Calculated properties

Br$_9$NpSe (P2$_1$/m) was studied in r2SCAN+rVV10, where its average Bader charge of Np equals 2.13 e, its average Bader charge of Se equals 0.81 e and its average Bader charge of Br equals -0.33 e.

Within r2SCAN, Al$_5$Ru$_6$W (Cmmm) is found to have an average Bader charge of W of 0.91 e, an average Bader charge of Ru of -1.86 e and an average Bader charge of Al of 2.05 e.

Within r2SCAN+U, KCoF4 (Cmcm) is found to have a cell volume per atom of 15 Å³ per atom.

Co$_4$MgO$_{36}$P$_{12}$ (P1) was studied in r2SCAN+U, where its average Bader charge of Mg equals 1.78 e, its average Bader charge of Co equals 1.75 e, its average Bader charge of P equals 3.88 e and its average Bader charge of O equals -1.54 e.

Within r2SCAN+rVV10, Ba6As3P (P21/c) is found to have an average Bader charge of Ba of 1.27 e, an average Bader charge of As of -1.90 e and an average Bader charge of P of -1.92 e.

Sc4RhGe8 (Pmm2) was studied in r2SCAN, where its unscreened Drude plasma energy equals 3.82 eV, its minimum unscreened plasma energy over polarizations equals 2.15 eV, its lowest bulk plasmon energy equals 16.57 eV, its total solar absorptance of an opaque surface equals 39 %, its luminous transmittance T$_{lum}$ for a 10 nm thin film equals 22 % and its hyperbolic window width equals 0.00 eV.

Within r2SCAN, Cu$_4$GaP$_{10}$ (R3m) is found to have a closest P–P contact distance of 2.17 angstrom, a nearest-neighbour Cu–P distance of 2.20 angstrom and a nearest-neighbour Ga–P distance of 2.51 angstrom.

Ba$_2$IKO$_6$ (R$\bar{3}$) was studied in r2SCAN, where its density of states effective mass for electrons equals 0.64 mₑ, its electron effective density of states (Nc) at 300 K equals 1.3e+19 per cm³, its splitting between the lowest and second-lowest conduction bands equals 2.12 eV, its hole mass equals 4.2 mₑ, its m*$_{DOS}$,h equals 9.0 mₑ and its effective density of states in the valence band at 300 K equals 6.8e+20 per cm³.

Within r2SCAN+U, NiO$_6$SnTe (P$\bar{3}$1c) is found to have a maximum sphere-projected spin moment of 1.69 μB.

Rh$_2$ScZn (P4/mmm) was studied in r2SCAN, where its scandium electric field gradient (V$_{zz}$) equals 0.18 ×10²¹ V/m², its asymmetry parameter η of the Sc EFG tensor equals 0.00, its absolute value of eQV_zz/h at the scandium nucleus equals 0.961 MHz, its highest-frequency Sc NQR line equals 0.206 MHz, its rhodium electric field gradient (V$_{zz}$) equals -8.06 ×10²¹ V/m² and its asymmetry parameter η of the Rh EFG tensor equals 0.50.

Within r2SCAN, the 119Sn Mössbauer spectrum of Hf$_5$Sn$_6$Ti$_5$ (Amm2) is found to have an average Mössbauer isomer shift (IS) referenced to CaSnO$_3$ or SnO$_2$ of 1.62 mm/s.

Within r2SCAN, Zr3RhAu2Zn3 (P-62m) is found to have a cell volume per atom of 17 Å³ per atom.

Within r2SCAN, Nd2O3 (P-3m1) is found to have a density of states effective mass for electrons of 1.3 mₑ, an electron effective density of states (Nc) at 300 K of 3.5e+19 per cm³, a splitting between the lowest and second-lowest conduction bands of 1.49 eV, a hole mass of 1.9 mₑ, a m*$_{DOS}$,h of 2.2 mₑ and an effective density of states in the valence band at 300 K of 8e+19 per cm³.

Within r2SCAN, AgMn$_2$Ti$_3$ (P4/mmm) is found to have a formation energy per atom of -0.1 eV per atom.

C$_{18}$H$_{12}$N$_2$O$_4$ (P$\bar{1}$) was studied in r2SCAN+rVV10, where its formation energy per atom equals -0.1 eV per atom.

Within r2SCAN+U shifted to the HSE06 gap, Cl$_6$Ga$_2$U (P2$_1$/c) is found to have a static refractive index n(0) of 1.85, a high-frequency relative permittivity of 3.44, a refractive index at 589 nm of 1.90, a long-wavelength birefringence of 0.035, a birefringence at a wavelength of 589 nm of 0.039 and an Abbe number (ν$_d$) of 24.

Within r2SCAN, Ru6ZnAl5 (Immm) is found to have a cell volume per atom of 13 Å³ per atom.

Cu$_2$SSe$_3$SnZn (Cm) was studied in r2SCAN, where its avg. Bader vol. (Cu) equals 14.9 Å3, its avg. Bader vol. (Zn) equals 14.5 Å3, its avg. Bader vol. (Sn) equals 21.0 Å3, its avg. Bader vol. (Se) equals 29.0 Å3 and its avg. Bader vol. (S) equals 25.3 Å3.

Within r2SCAN, GeNiY (Pnma) is found to have an yttrium electric field gradient (V$_{zz}$) of 1.66 ×10²¹ V/m², an asymmetry parameter η of the Y EFG tensor of 0.52, a nickel electric field gradient (V$_{zz}$) of 3.15 ×10²¹ V/m², an asymmetry parameter η of the Ni EFG tensor of 0.79, an absolute value of eQV_zz/h at the nickel nucleus of 12.3 MHz and a highest-frequency Ni NQR line of 6.78 MHz.

Within r2SCAN, Ag$_2$CaMg$_{10}$ (Fmmm) is found to have an ε′(633 nm) of -21 and an imaginary permittivity ε″ at 633 nm of 15.

Within r2SCAN, C$_2$NOTi$_4$ (R$\bar{3}$m) (remark: metallic, and in good metals electrons carry most of the heat) is found to have a K/G of 1.51, a speed of longitudinal sound waves of 9.70 km/s, a transverse wave speed c$_T$ of 5.75 km/s, a mean sound velocity v$_m$ of 6.37 km/s, a θ$_{Debye}$ of 883 K and a κ$_{min}$ of 2.6 W/m-K.

Au$_4$Sc$_3$Si$_2$ (C2/m) was studied in r2SCAN, where its calculated band gap equals 0.0 eV.

MgNbTi (P4/nmm) was studied in r2SCAN, where its DOS at the Fermi level equals 0.85 per eV per atom.

H$_6$K$_2$O$_6$Ru (P$\bar{1}$) was studied in r2SCAN, where its electron band mass equals 10.00 mₑ.